| Crystal | Functional | Formation energy relative to the atom in crystalline Si [eV] |
|---|---|---|
| Si hop along Si⁰–Si³⁺–O at a rough SiO2/Si(001) interface (entry 25, d(Si–Si) = 2.37 Å, ∠Si–O–Si = 141°) | HSE06 (CP2K, on relaxed structures, arrangements: 3) | 3.47 |